Compound	System	Method	Remark	Result
As vacancy near the As-terminated GaAs(001)/Al$_2$O$_3$ interface	0.7 Å into the GaAs from interface 1, the upper As-terminated (001) face of GaAs against Al2O3, at a site bonded to 2 Al + 2 Ga, Fermi level at the VBM of GaAs, against grey As	r²SCAN	one site in one model; includes a wider rearrangement of the stack; the defect moves or rebonds away from this site; not checked against measurements	defect formation energy in charge state -1 3.07 eV
Cl_i in a-In-Ga-Zn-O (In:Ga:Zn = 2:1:2)	mean over sites, Fermi level at the conduction band minimum, against ½Cl2	HSE06 (relaxed in HSE06)	a learned potential made the glass; not checked against measurements	formation energy in charge state -1 -0.75 eV
N on O's site near the interface of SiO2 on the polar faces of GaN	2.0 Å into the amorphous SiO2 from interface 2, the N face, (000-1), of GaN against SiO2, at a site bonded to 1 Ga + 1 Si, Fermi level at the VBM of GaN, against N2 molecules and O2 molecules	HISS	one site in one model; not checked against measurements	defect formation energy in charge state +2 2.53 eV; defect formation energy in charge state +1 3.56 eV; defect formation energy in charge state 0 5.21 eV; defect formation energy in charge state -1 7.49 eV
Al(CH3)F adsorbed on Pt(111)	-	optB88-vdW//rev-vdW-DF2	the same calculation in rev-vdW-DF2 missed its lab check; a bond is so stretched that an adsorbate may be little more than its pieces; some starts fell apart, so it may be short-lived	formation energy relative to Al(s), CH$_4$(g), HF(g) and H$_2$(g) -3.30 eV
atomic Al adsorbed on Al-terminated Ni2Al3(10-11)	-	r2SCAN+rVV10//rev-vdW-DF2	the same calculation in rev-vdW-DF2 missed its lab check	formation energy referenced to solid Al 0.00 eV
near-interface carbon interstitial in SiO$_2$/4H-SiC(11-20)	0.7 Å into the 4H-SiC from interface 2, bonded to 1 C + 3 Si at charge +2, bonded to 1 C + 3 Si at charge -2, Fermi level at the VBM of 4H-SiC, against graphite	HSE06	one site in one model; includes a wider rearrangement of the stack; the defect moves or rebonds away from this site; not checked against measurements	defect formation energy in charge state 0 1.52 eV
CH$_3$CHI* on Ir(111) with C5H5 preadsorbed at 1.9 nm⁻²	1.61 nm² cell	RPBE//rev-vdW-DF2	the same calculation in rev-vdW-DF2 missed its lab check on clean surfaces; the layer has a lower arrangement that the search missed	formation energy referenced to gas-phase CH$_4$, HI and H$_2$ 2.42 eV
Ni(CH3N(CH3)CH2CHN(CH3)CH3)Cl2 adsorbed on Ni/Si-terminated NiSi(010) (axes b < a < c)	-	rev-vdW-DF2	this method missed its lab check; some starts fell apart, so it may be short-lived	formation energy relative to Ni(s), CH$_4$(g), NH$_3$(g), HCl(g) and H$_2$(g) 2.45 eV
adsorbed SiH$_3$SiH$_2$SiH$_2$ on the Ni-terminated δ-phase Ni$_2$Si(100) slab (lattice parameters b < a < c) with a preadsorbed CO coverage of 5.7 nm⁻²	1.05 nm² cell	r2SCAN+rVV10//rev-vdW-DF2	the same calculation in rev-vdW-DF2 missed its lab check on clean surfaces; the layer rearranges into a higher form than its reference, and a lower one may exist	E$_{form}$ using SiH$_4$ gas and H$_2$ gas as references -1.67 eV
O vacancy near the interface of amorphous Al$_2$O$_3$ on monolayer WSe$_2$	3.8 Å into the amorphous Al2O3 from interface 2, at a site bonded to 3 Al, Fermi level at the VBM of monolayer WSe2, against O2 molecules	r2SCAN+rVV10	one site in one model; a nearby site is lower; a lower state of another sort isn't counted; not checked against measurements	defect formation energy in charge state 0 6.40 eV
adsorbed CH$_3$NCH on Al/Ru-terminated RuAl(110)	-	optB88-vdW//rev-vdW-DF2	the same calculation in rev-vdW-DF2 missed its lab check	formation energy referenced to gas-phase CH$_4$, NH$_3$ and H$_2$ 1.29 eV
substitutional N on an O site near the amorphous Al$_2$O$_3$/amorphous InGaZn$_4$O$_7$ interface	1.0 Å into the amorphous InGaZn4O7 from interface 1, at a site bonded to 1 Al + 2 Ga + 1 Zn, Fermi level at the VBM of amorphous InGaZn4O7, against N2 molecules and O2 molecules	HSE06	one site in one model; not checked against measurements	defect formation energy in charge state 0 4.40 eV; defect formation energy in charge state -1 5.65 eV
interstitial O near the interface of amorphous Al2O3 on amorphous In3GaZn2O8	2.8 Å into the amorphous In3GaZn2O8 from interface 1, bonded to 1 In + 1 O + 1 Zn at charge +2, bonded to 1 Al + 2 In + 1 Zn at charge -2, Fermi level at the VBM of amorphous In3GaZn2O8, against O2 molecules	HSE06	one site in one model; its depth differs with its charge; not checked against measurements	defect formation energy in charge state -1 3.18 eV; defect formation energy in charge state -2 3.92 eV
adsorbed CH$_2$OH on Ru(0001) with preadsorbed CO at 9.8 per nm²	1.02 nm² cell	rev-vdW-DF2	this method missed its lab check on clean surfaces	formation energy referenced to gas-phase CH$_4$, H$_2$O and H$_2$ 0.80 eV; ΔE$_{ads}$ relative to the clean surface (positive = weaker adsorption) 0.02 eV
CH3N adsorbed on Al-terminated NiAl(100)	-	optB88-vdW//rev-vdW-DF2	the same calculation in rev-vdW-DF2 missed its lab check	formation energy referenced to gas-phase CH$_4$, NH$_3$ and H$_2$ -0.21 eV
substitutional Zn on an Al site near the amorphous Al$_2$O$_3$/amorphous InGa$_3$Zn$_2$O$_8$ interface	0.2 Å into the amorphous InGa3Zn2O8 from interface 1, at a site bonded to 5 O, Fermi level at the VBM of amorphous InGa3Zn2O8, against hcp Zn and fcc Al	r²SCAN	one site in one model; not checked against measurements	defect formation energy in charge state 0 6.14 eV; defect formation energy in charge state -1 6.31 eV
adsorbed CH$_2$ on Mo(110) with preadsorbed N(CH$_3$)$_2$ at 4.5 per nm²	1.12 nm² cell	optB88-vdW//rev-vdW-DF2	the same calculation in rev-vdW-DF2 missed its lab check on clean surfaces; the layer rearranges into a higher form than its reference, and a lower one may exist	E$_{form}$ using CH$_4$ gas and H$_2$ gas as references 0.53 eV; ΔE$_{ads}$ relative to the clean surface (positive = weaker adsorption) 0.23 eV
oxygen vacancy near the Al$_2$SiO$_5$/GaN(0001) interface	4.8 Å into the amorphous Al2SiO5 from interface 2, the N face, (000-1), of GaN against Al2SiO5, at a site bonded to 3 Al, Fermi level at the VBM of GaN, against O2 molecules	HSE06	one site in one model; includes a wider rearrangement of the stack; not converged with the cell's size; a lower structure may be missing; not checked against measurements	defect formation energy in charge state +2 -1.96 eV
cyclo[C(O)CCH$_2$CHCHCHCHCH] surface species on rhodium (100)	-	r2SCAN+rVV10//rev-vdW-DF2	the same calculation in rev-vdW-DF2 missed its lab check	formation energy referenced to gas-phase H$_2$O, CH$_4$ and H$_2$ 8.07 eV
substitutional In on an Si site near the amorphous SiO$_2$/amorphous InGaZnO$_4$ interface	2.1 Å into the amorphous SiO2 from interface 1, at a site bonded to 4 O, Fermi level at the VBM of amorphous InGaZnO4, against tetragonal In and Si	HISS	one site in one model; includes a wider rearrangement of the stack; a hybrid's energy for a metal is a doubtful reference; not checked against measurements	defect formation energy in charge state -1 9.45 eV
interstitial-type O defect near the boundary of non-crystalline HfO$_2$ on non-crystalline InGaZn$_4$O$_7$	1.0 Å into the amorphous InGaZn4O7 from interface 2, bonded to 2 O at charge +2, bonded to 2 Hf + 1 Zn at charge -2, Fermi level at the VBM of amorphous InGaZn4O7, against O2 molecules	HISS	one site in one model; includes a wider rearrangement of the stack; not converged with the cell's size; its depth differs with its charge; not checked against measurements	defect formation energy in charge state -2 5.67 eV
adsorbed SiFCH$_3$ on Co/Si-terminated CoSi$_2$(110)	-	r2SCAN+rVV10//rev-vdW-DF2	the same calculation in rev-vdW-DF2 missed its lab check	reaction energy of formation from gaseous CH$_4$, SiH$_4$, HF and H$_2$ -1.87 eV
Al(CH3)2 adsorbed on Al-terminated θ-CuAl2(001) precovered with 2.2 hfac per nm²	1.83 nm² cell, hfac: hexafluoroacetylacetonate	rev-vdW-DF2	this method missed its lab check on clean surfaces; the layer rearranges into a lower form than its reference; the layer has a lower arrangement that the search missed; the search may have missed a lower arrangement of the layer	formation energy w.r.t. Al(s) + CH$_4$(g) + H$_2$(g) 0.73 eV
Ge on Si's site near the interface of HfO2/SiO2 on Si(001)	0.2 Å into the amorphous HfO2 from interface 2, the first interface of SiO2 with HfO2, at a site bonded to 4 O, Fermi level at the VBM of Si, against Ge and Si	HISS	one site in one model; not checked against measurements	defect formation energy in charge state 0 4.00 eV